monoclinic LaPd2In2 (P2_1/m, #11)
functional: DFT (r2SCAN)
D_calc: 8.93 g/cm3
energy above the lowest-energy combination of other phases: 40 meV atom⁻¹
cohesive energy: 4.14 eV atom⁻¹
total DOS at the Fermi energy: 0.51 per eV per atom

orthorhombic Ca2Zn5Ge (Cmcm, #63)
functional: r²SCAN+rVV10
D_calc: 5.26 g/cm3
energy above the lowest-energy combination of other phases: 40 meV atom⁻¹
cohesive energy: 2.48 eV atom⁻¹
total DOS at the Fermi energy: 0.51 per eV per atom

γ-Ag5Zn8
functional: DFT (r2SCAN)
D_calc: 8.80 g/cm3
energy above the lowest-energy combination of other phases: 16 meV atom⁻¹
cohesive energy: 2.04 eV atom⁻¹
total DOS at the Fermi energy: 0.13 per eV per atom

orthorhombic Ag2HgSiSe4 (Pmn2_1, #31)
functional: r²SCAN+rVV10
D_calc: 6.24 g/cm3
energy above the lowest-energy combination of other phases: 18 meV atom⁻¹
cohesive energy: 3.14 eV atom⁻¹